DFT results

ScSe2(001) surface [C2/m], slab thickness = 5.2 Å by r2SCAN => surface formation energy 0.24 J/m²
Ta5Mo4 [P-3m1], Mn substituting for Mo (next to 8 Ta), 1 in 16 by PBEsol => electronic density of states near the Fermi level (within about 0.4 eV) 0.754 states/eV per atom
SrBa2S3(001) surface [Immm], slab thickness = 13.2 Å by PBEsol => electron affinity 1.83 eV
LiF (lithium fluoride) [I4/mmm], biaxially strained by -1.6% in the (001) plane by PBEsol+D3 => calculated largest spacing between adjacent energy levels near the Fermi level 9.342 eV, calculated HOMO-LUMO gap 9.342 eV; vs experiment: unstrained LiF (Fm-3m): band gap = 14.2 eV
Ga3NbTi4 [I4/mmm] by r2SCAN => calculated energy band gap 0.00 eV
AlY2LaC [P4/mmm], neutral point defect V(C), cell size N_atoms = 40 by PBEsol => electronic density of states near the Fermi level (within about 0.4 eV) 0.640 states/eV per atom
Ta3Si5C8 [Pm], Al substituting for Si (site 4 of 5), 1 in 10 by PBEsol => electronic density of states near the Fermi level (within about 0.4 eV) 0.359 states/eV per atom
Al2Au2U [Cmme], neutral point defect Au(U), cell size N_atoms = 30 by PBEsol (remark: not the ground state) => electronic density of states near the Fermi level (within about 0.4 eV) 1.440 states/eV per atom, spin polarization near EF 64.01 %, total spin magnetic moment of the cell 12.79 μB, largest on-site spin moment 2.265 μB
Sn2Pb5Se7 [C2/m], point defect I(Se) (site 4 of 4), site fraction 1/14 by HSE06 => calculated largest spacing between adjacent energy levels near the Fermi level 0.386 eV, calculated HOMO-LUMO gap 0.000 eV
CaYAgS3 [P21/m], (100) surface, 14.6 Å film by HISS => electron affinity 4.17 eV
PdSbF6 [Fm-3m] by r2SCAN => electronic density of states near the Fermi level (within about 0.4 eV) 0.481 states/eV per atom
MoTa2Si2C5 [P3m1], point defect Ga(Si) (site 1 of 2), site fraction 1/8 by HSE06 (remark: doubtful: it includes the strain energy of another functional's geometry) => substitution energy E_sub 0.53 eV
KCsS [P4/nmm], neutral point defect O(i), 24-atom supercell, referenced to the pure elements by vdW-DF-C09 (remark: doubtful: it includes the strain energy of another functional's geometry) => E_f -1.80 eV
NiRhP [P31m], point defect Se(P) (3-fold site), site fraction 1/9 by r2SCAN => electronic density of states near the Fermi level (within about 0.4 eV) 0.392 states/eV per atom
SnCu2SiF12 [P-1] by B3PW91 => magnetization M 0.12 μB per atom
SiGe [P3m1], point defect As(Ge) (site 1 of 3), site fraction 1/12 by PBEsol => substitution energy E_sub 0.44 eV